Simulation summary

encounter complex of the gas-phase protolysis MoOF4 + (CH3)3CNH2 → MoO((CH3)3CNH)F3 + HF, singlet
functional: r2SCAN-D4//ωB97X-D3(BJ)
remark: not checked against measurements
relative enthalpy at 298 K (vs. separated reactants): -101.6 kJ/mol

reactant complex of the gas-phase ligand exchange Cu(iPr-amd) + SiH(CH3)3 → CuH + Si(CH3)3(N(C(CH3)(NCH(CH3)2))(CH(CH3)2)), singlet; iPr-amd: N,N'-diisopropylacetamidinate
functional: PBE0-D3(BJ)//ωB97X-D3(BJ)
remark: not checked against measurements
relative enthalpy at 298 K (vs. separated reactants): -108.3 kJ/mol

intermediate of the gas-phase protolysis Rh(hfac)(CO)2 + (CH3)2NNH2 → Rh(CH3N(CH3)NH)(CO)2 + Hhfac, singlet, whose only reacting bonds are the old H-N and the new Rh-N; Hhfac: hexafluoroacetylacetone (enol), hfac: hexafluoroacetylacetonate
functional: r2SCAN-D4//ωB97X-D3(BJ)
remark: not checked against measurements
relative enthalpy at 298 K (vs. separated reactants): 2.1 kJ/mol

encounter complex in the gas-phase protolytic reaction of MoO2(CH3O)Br with CH3OH yielding MoO2(CH3O)2 and HBr, singlet
functional: r2SCAN-D4//ωB97X-D3(BJ)
remark: not checked against measurements
relative enthalpy at 298 K (vs. separated reactants): -47.5 kJ/mol